Calculated properties

formula	symmetry	functional	remark	enthalpy of mixing ΔH<sub>mix</sub> from the Imm2 end members VTaNbC<sub>3</sub> and VCrNbC<sub>3</sub> [meV atom⁻¹]
Nb<sub>2</sub>CrTaV<sub>2</sub>C<sub>6</sub>	C2	MACE-MPA-0 (machine-learned potential)	not the ground state; doubtful: the cell and its end members may not have kept one structure	-5.192